First-principles data

Hf2PdZnGe2 in Pmc21 by DFT-r2SCAN => density of states at the Fermi level with spin-orbit coupling 0.59 per eV per atom
Sc$_3$Hf$_3$MnTe$_2$ in P$\bar{6}$2m by DFT-r2SCAN => density of states at the Fermi level with spin-orbit coupling 0.66 per eV per atom
La$_4$Pd$_5$Pt$_2$ in P2/m by DFT-r2SCAN => density of states at the Fermi level with spin-orbit coupling 0.51 per eV per atom
Ba2LaPt in P4/nmm by DFT-r2SCAN => density of states at the Fermi level with spin-orbit coupling 0.56 per eV per atom
Mn2AuN in P21/m by DFT-r2SCAN => density of states at the Fermi level with spin-orbit coupling 0.34 per eV per atom
Co$_3$Ir$_5$ in Cmmm by DFT-r2SCAN => density of states at the Fermi level with spin-orbit coupling 0.94 per eV per atom, cohesive energy including spin-orbit coupling 5.68 eV/atom
Ca$_2$Pt$_2$ZnIn$_3$ in Cm by DFT-r2SCAN => density of states at the Fermi level with spin-orbit coupling 0.41 per eV per atom
NbWS$_4$ in Pm by r2SCAN+rVV10 => density of states at the Fermi level with spin-orbit coupling 0.38 per eV per atom, cohesive energy including spin-orbit coupling 5.54 eV/atom
B2 TmTl by DFT-r2SCAN => density of states at the Fermi level with spin-orbit coupling 0.73 per eV per atom
Th6PSe3S2 in C2/m by r2SCAN+rVV10 => density of states at the Fermi level with spin-orbit coupling 0.60 per eV per atom
TiNbPt$_{14}$ in P4/mmm by DFT-r2SCAN => density of states at the Fermi level with spin-orbit coupling 0.91 per eV per atom, cohesive energy including spin-orbit coupling 5.62 eV/atom
Pt2AgB in Cmcm by DFT-r2SCAN => density of states at the Fermi level with spin-orbit coupling 0.23 per eV per atom
Sn$_4$Sb$_2$P in R$\bar{3}$m by r2SCAN+rVV10 => density of states at the Fermi level with spin-orbit coupling 0.31 per eV per atom
Ti4NbIr5 in P4/mmm by DFT-r2SCAN => density of states at the Fermi level with spin-orbit coupling 0.70 per eV per atom, cohesive energy including spin-orbit coupling 6.56 eV/atom
Sc$_2$Mg$_3$Ag$_2$Au in P$\bar{4}$m2 by DFT-r2SCAN => density of states at the Fermi level with spin-orbit coupling 0.52 per eV per atom
Mg2IrAg2 in I4/mmm by DFT-r2SCAN => density of states at the Fermi level with spin-orbit coupling 0.28 per eV per atom